Calculated properties

Compound	Space group	Method	Result
AgInLaZn	F4̄3m	r²SCAN	nearest neighbours (Ag–In) 3.09 Å; nearest neighbours (La–Ag) 3.09 Å; nearest neighbours (La–Zn) 3.09 Å
AlAm₃NiS₇	P6₃	r²SCAN	mean Bader charge (Ni) 0.80 e; mean Bader charge (Al) 2.35 e; mean Bader charge (Am) 1.79 e; mean Bader charge (S) -1.22 e
beta-ruthenium tetraphosphide	-	r²SCAN	electron density of states mass 0.86 m_e; effective density of conduction states at 300 K 2e+19 per cm³; distance to the next conduction band 0.27 eV; hole mass 0.73 m_e; hole density of states mass 1.7 m_e; effective density of valence states at 300 K 5.5e+19 per cm³
F₂GeO	P2₁	HSE	calculated band gap 6.32 eV